Relaxed structures from a DFT study of these cases:
- a layer of atomic F on the Si/Ti-terminated C54-TiSi2(131) surface; axes a < b < c, 5.4 F atoms/nm²
- subsurface interstitial F under the Si/Ti-terminated C54-TiSi2(131) surface; axes a < b < c
- inward diffusion of F at the Si/Ti-terminated C54-TiSi2(131) surface; axes a < b < c
- outward diffusion of F at the Si/Ti-terminated C54-TiSi2(131) surface; axes a < b < c
- the transition state for diffusion of F into the Si/Ti-terminated C54-TiSi2(131) surface; axes a < b < c

They can include metastable forms, forms that only their symmetry keeps from distorting, and reference structures, such as a clean host or a free molecule. Many lattices were held, and may come from another functional. Learned potentials proposed many of the starting structures, and made any amorphous part.

A slab (4 F, 40 Si and 20 Ti atoms), relaxed in rev-vdW-DF2 with the first 18 atoms held:
64
Lattice="8.3057 0 0 -4.139 8.8658 0 0 0 23.3" pbc="T T F"
Si -1.577 3.965 5.5
Si 1.216 3.954 5.54
Ti 3.972 3.96 5.52
Ti -2.25 8.393 5.52
Si 0.507 8.398 5.5
Si 3.299 8.387 5.54
Si 0.493 1.588 6.075
Si 3.285 1.577 6.115
Ti 6.042 1.582 6.095
Ti -0.18 6.015 6.095
Si 2.576 6.021 6.075
Si 5.368 6.01 6.115
Ti -0.194 3.316 7.821
Si 2.562 3.321 7.801
Si 5.355 3.31 7.841
Si -0.868 7.743 7.841
Ti 1.889 7.749 7.821
Si 4.646 7.754 7.801
Si 4.61 0.956 8.328
Si -1.611 5.39 8.324
Ti 1.865 0.941 8.371
Si 7.424 0.931 8.389
Si 1.2 5.366 8.378
Ti 3.955 5.371 8.367
Si 1.178 2.657 10.139
Ti 3.96 2.666 10.119
Si 6.72 2.666 10.107
Ti -2.272 7.104 10.117
Si 0.483 7.106 10.079
Si 3.259 7.096 10.118
Si 0.454 0.312 10.67
Si 3.266 0.294 10.697
Ti 6.011 0.296 10.686
Ti -0.205 4.735 10.679
Si 2.546 4.723 10.654
Si 5.354 4.718 10.693
Si 2.561 2.039 12.389
Ti 1.83 6.449 12.376
Si 4.614 6.468 12.38
Ti -0.188 2 12.509
Si 5.376 1.991 12.503
Si -0.895 6.446 12.454
Ti 3.95 4.103 12.942
Ti -2.31 8.54 12.946
Si -1.604 4.091 12.963
Si 1.221 4.071 13.048
Si 0.429 8.5 12.954
Si 3.242 8.479 12.991
Si 3.178 5.828 14.604
Si 0.36 5.876 14.577
Ti 3.953 1.359 14.663
Si 6.654 1.361 14.701
Ti -2.315 5.832 14.718
Si 1.376 1.347 14.887
Si 5.285 3.392 15.131
Si 4.569 7.887 15.102
Si 2.6 3.482 15.15
Si -1.066 7.976 15.299
Ti -0.192 3.463 15.401
Ti 1.833 7.848 15.44
F 5.322 4.652 16.373
F 0.744 1.683 16.479
F -0.466 4.036 17.09
F 1.814 7.714 17.226

A slab (4 F, 40 Si and 20 Ti atoms), relaxed in rev-vdW-DF2 with the first 18 atoms held:
64
Lattice="8.3057 0 0 -4.139 8.8658 0 0 0 23.3" pbc="T T F"
Si -1.577 3.965 5.5
Si 1.216 3.954 5.54
Ti 3.972 3.96 5.52
Ti -2.25 8.393 5.52
Si 0.507 8.398 5.5
Si 3.299 8.387 5.54
Si 0.493 1.588 6.075
Si 3.285 1.577 6.115
Ti 6.042 1.582 6.095
Ti -0.18 6.015 6.095
Si 2.576 6.021 6.075
Si 5.368 6.01 6.115
Ti -0.194 3.316 7.821
Si 2.562 3.321 7.801
Si 5.355 3.31 7.841
Si -0.868 7.743 7.841
Ti 1.889 7.749 7.821
Si 4.646 7.754 7.801
Si 4.608 0.956 8.332
Si -1.614 5.389 8.322
Ti 1.867 0.939 8.369
Si 7.425 0.932 8.386
Si 1.198 5.368 8.382
Ti 3.955 5.374 8.367
Si 1.18 2.658 10.138
Ti 3.959 2.661 10.134
Si 6.716 2.672 10.089
Ti -2.275 7.104 10.115
Si 0.48 7.11 10.082
Si 3.261 7.097 10.119
Si 2.551 4.725 10.65
Si 0.468 0.305 10.679
Si 3.257 0.293 10.713
Ti 6.014 0.302 10.692
Ti -0.204 4.735 10.677
Si 5.352 4.722 10.692
Ti -0.216 2.018 12.438
Si 2.531 2.036 12.424
Ti 1.839 6.446 12.371
Si 4.616 6.479 12.404
Si 5.365 1.996 12.498
Si -0.887 6.455 12.459
Si -1.616 4.098 12.937
Ti 3.944 4.104 12.944
Si 1.194 4.065 13.036
Si 0.445 8.496 12.96
Si 3.237 8.513 12.979
Ti -2.305 8.556 13.027
Si 3.137 5.778 14.625
Si 0.367 5.852 14.59
Ti 3.961 1.338 14.668
Ti -2.31 5.802 14.707
Si 6.742 1.334 14.755
Si 1.316 1.305 15.129
Si 2.553 3.431 15.132
Si 5.313 3.364 15.108
Si 4.51 7.847 15.054
Si -0.949 7.89 15.261
Ti -0.219 3.464 15.365
Ti 1.829 7.828 15.458
F 5.372 4.607 16.377
F 1.306 1.059 16.789
F -0.328 3.676 17.14
F 1.862 7.672 17.241

A slab (4 F, 40 Si and 20 Ti atoms), relaxed in rev-vdW-DF2 with the first 18 atoms held:
64
Lattice="8.3057 0 0 -4.139 8.8658 0 0 0 23.3" pbc="T T F"
Si -1.577 3.965 5.5
Si 1.216 3.954 5.54
Ti 3.972 3.96 5.52
Ti -2.25 8.393 5.52
Si 0.507 8.398 5.5
Si 3.299 8.387 5.54
Si 0.493 1.588 6.075
Si 3.285 1.577 6.115
Ti 6.042 1.582 6.095
Ti -0.18 6.015 6.095
Si 2.576 6.021 6.075
Si 5.368 6.01 6.115
Ti -0.194 3.316 7.821
Si 2.562 3.321 7.801
Si 5.355 3.31 7.841
Si -0.868 7.743 7.841
Ti 1.889 7.749 7.821
Si 4.646 7.754 7.801
Si 4.619 0.96 8.316
Si -1.614 5.39 8.329
Ti 1.879 0.941 8.414
Si 7.413 0.942 8.378
Si 1.208 5.357 8.377
Ti 3.951 5.37 8.386
Si 1.153 2.715 10.049
Ti 3.956 2.671 10.104
Si 6.673 2.683 10.094
Ti -2.282 7.095 10.124
Si 0.514 7.087 10.082
Si 3.224 7.075 10.142
Si 3.354 0.19 10.634
Si 0.36 0.271 10.571
Ti 5.998 0.319 10.729
Ti -0.221 4.729 10.679
Si 5.335 4.735 10.72
Si 2.556 4.702 10.751
F 1.887 1.644 12.309
Ti -0.252 2.044 12.383
Si 4.622 6.494 12.411
Ti 1.874 6.552 12.445
Si 5.258 2.026 12.533
Si -0.872 6.465 12.491
Si 1.052 4.302 12.928
Si -1.618 4.101 12.993
Si 3.313 8.546 13.046
Ti -2.293 8.555 12.983
Si 0.407 8.587 13.005
Ti 3.958 4.145 13.07
Si 2.156 2.561 13.913
Si 0.441 5.849 14.692
Ti -2.262 5.882 14.714
Si 3.225 5.864 14.72
Si 6.813 1.366 14.773
Ti 4.095 1.367 14.918
Si 4.608 7.917 15.139
Si 5.477 3.42 15.154
Si -0.994 7.949 15.318
Ti 0.013 3.34 15.426
Ti 1.853 7.884 15.486
Si 1.513 1.103 15.604
Si 2.937 3.726 15.85
F 5.723 4.685 16.402
F -0.173 3.551 17.198
F 1.871 7.794 17.28

A slab (4 F, 40 Si and 20 Ti atoms), relaxed in rev-vdW-DF2 with the first 18 atoms held:
64
Lattice="8.3057 0 0 -4.139 8.8658 0 0 0 23.3" pbc="T T F"
Si -1.577 3.965 5.5
Si 1.216 3.954 5.54
Ti 3.972 3.96 5.52
Ti -2.25 8.393 5.52
Si 0.507 8.398 5.5
Si 3.299 8.387 5.54
Si 0.493 1.588 6.075
Si 3.285 1.577 6.115
Ti 6.042 1.582 6.095
Ti -0.18 6.015 6.095
Si 2.576 6.021 6.075
Si 5.368 6.01 6.115
Ti -0.194 3.316 7.821
Si 2.562 3.321 7.801
Si 5.355 3.31 7.841
Si -0.868 7.743 7.841
Ti 1.889 7.749 7.821
Si 4.646 7.754 7.801
Si 4.608 0.955 8.322
Si -1.613 5.391 8.324
Ti 1.864 0.94 8.369
Si 7.426 0.931 8.381
Si 1.201 5.365 8.366
Ti 3.956 5.376 8.364
Si 1.171 2.662 10.127
Ti 3.951 2.654 10.125
Si 6.705 2.67 10.078
Ti -2.274 7.1 10.124
Si 0.496 7.091 10.079
Si 3.281 7.101 10.133
Si 2.556 4.741 10.625
Si 0.469 0.309 10.707
Si 3.266 0.278 10.654
Ti 6.005 0.302 10.68
Ti -0.212 4.731 10.662
Si 5.355 4.716 10.693
Si 2.589 2.001 12.335
Ti 1.856 6.442 12.406
Si 4.634 6.472 12.378
Ti -0.214 2.007 12.471
Si 5.367 1.998 12.491
Si -0.866 6.435 12.48
Si 1.272 4.056 12.913
Ti 3.963 4.087 12.927
Si 0.45 8.527 12.854
Si -1.595 4.082 12.963
Si 3.219 8.485 13.03
Ti -2.344 8.54 13.122
F 0.701 1.644 14.356
Si 3.222 5.767 14.632
Ti 3.803 1.317 14.664
Si 0.497 5.641 14.658
Ti -2.295 5.782 14.714
Si 6.399 1.311 14.812
Si -0.661 7.678 14.993
Si 5.21 3.362 15.122
Si 4.364 7.816 15.133
Si 2.582 3.536 15.202
Ti -0.174 3.216 15.262
Ti 1.812 7.779 15.488
Si -2.188 8.777 16.259
F 5.402 4.546 16.415
F -0.283 3.278 17.053
F 1.799 7.628 17.276

A slab (4 F, 40 Si and 20 Ti atoms), relaxed in rev-vdW-DF2 with the first 18 atoms held:
64
Lattice="8.3057 0 0 -4.139 8.8658 0 0 0 23.3" pbc="T T F"
Si -1.577 3.965 5.5
Si 1.216 3.954 5.54
Ti 3.972 3.96 5.52
Ti -2.25 8.393 5.52
Si 0.507 8.398 5.5
Si 3.299 8.387 5.54
Si 0.493 1.588 6.075
Si 3.285 1.577 6.115
Ti 6.042 1.582 6.095
Ti -0.18 6.015 6.095
Si 2.576 6.021 6.075
Si 5.368 6.01 6.115
Ti -0.194 3.316 7.821
Si 2.562 3.321 7.801
Si 5.355 3.31 7.841
Si -0.868 7.743 7.841
Ti 1.889 7.749 7.821
Si 4.646 7.754 7.801
Si 4.635 0.999 8.264
Si -1.614 5.39 8.33
Ti 1.861 0.949 8.362
Si 7.426 0.931 8.397
Si 1.211 5.354 8.36
Ti 3.955 5.368 8.388
Si 1.123 2.707 10.089
Si 6.689 2.676 10.082
Si 0.627 7.003 10.109
Ti -2.282 7.086 10.12
Ti 3.956 2.656 10.154
Si 3.293 7.092 10.152
Si 3.43 0.123 10.323
Si 0.447 0.322 10.682
Ti 6.036 0.299 10.736
Ti -0.239 4.743 10.697
Si 2.558 4.704 10.745
Si 5.334 4.715 10.729
F 2.912 1.309 11.577
Ti -0.275 2.1 12.422
Ti 1.898 6.523 12.447
Si 4.651 6.522 12.438
Si -0.872 6.556 12.47
Si 5.385 2.039 12.576
Si -1.627 4.179 12.994
Si 1.031 4.284 12.973
Ti -2.268 8.668 12.975
Ti 3.929 4.14 13.073
Si 0.536 8.541 13.089
Si 3.331 8.559 13.067
Si 2.052 2.316 13.55
Ti -2.292 5.903 14.732
Si 0.415 5.9 14.716
Si 3.211 5.885 14.699
Ti 4.03 1.396 14.826
Si 6.779 1.402 14.792
Si 5.418 3.443 15.15
Si -3.678 7.988 15.174
Si -1.029 7.991 15.328
Ti -0.077 3.432 15.47
Ti 1.869 7.894 15.519
Si 1.504 1.236 15.629
Si 2.663 3.549 15.577
F 5.498 4.681 16.417
F -0.388 3.647 17.224
F 1.838 7.819 17.313

A slab (4 F, 40 Si and 20 Ti atoms), relaxed in rev-vdW-DF2 with the first 18 atoms held:
64
Lattice="8.3057 0 0 -4.139 8.8658 0 0 0 23.3" pbc="T T F"
Si -1.577 3.965 5.5
Si 1.216 3.954 5.54
Ti 3.972 3.96 5.52
Ti -2.25 8.393 5.52
Si 0.507 8.398 5.5
Si 3.299 8.387 5.54
Si 0.493 1.588 6.075
Si 3.285 1.577 6.115
Ti 6.042 1.582 6.095
Ti -0.18 6.015 6.095
Si 2.576 6.021 6.075
Si 5.368 6.01 6.115
Ti -0.194 3.316 7.821
Si 2.562 3.321 7.801
Si 5.355 3.31 7.841
Si -0.868 7.743 7.841
Ti 1.889 7.749 7.821
Si 4.646 7.754 7.801
Si 4.608 0.956 8.32
Si -1.613 5.391 8.326
Ti 1.864 0.94 8.371
Si 7.426 0.931 8.381
Si 1.201 5.365 8.365
Ti 3.957 5.377 8.364
Si 1.172 2.663 10.127
Ti 3.954 2.655 10.125
Si 6.706 2.671 10.076
Ti -2.274 7.1 10.125
Si 0.497 7.09 10.08
Si 3.281 7.101 10.134
Si 3.267 0.279 10.65
Si 2.557 4.74 10.625
Si 0.469 0.309 10.706
Ti 6.004 0.302 10.68
Ti -0.211 4.732 10.666
Si 5.356 4.717 10.697
Si 2.603 2.004 12.329
Ti 1.852 6.439 12.407
Si 4.635 6.478 12.381
Ti -0.216 2.006 12.466
Si 5.371 2.001 12.492
Si -0.867 6.439 12.486
Si 1.275 4.051 12.917
Ti 3.966 4.09 12.929
Si 0.451 8.531 12.852
Si -1.591 4.084 12.969
Si 3.21 8.481 13.029
Ti -2.357 8.559 13.139
F 0.729 1.611 14.324
Si 3.219 5.765 14.635
Ti 3.813 1.317 14.667
Si 0.494 5.633 14.66
Ti -2.298 5.788 14.714
Si 6.414 1.307 14.814
Si -0.658 7.675 14.98
Si 5.224 3.362 15.12
Si 4.35 7.816 15.148
Si 2.589 3.53 15.2
Ti -0.149 3.192 15.258
Ti 1.805 7.776 15.495
Si -2.181 8.752 16.262
F 5.406 4.55 16.413
F -0.265 3.268 17.048
F 1.78 7.628 17.283
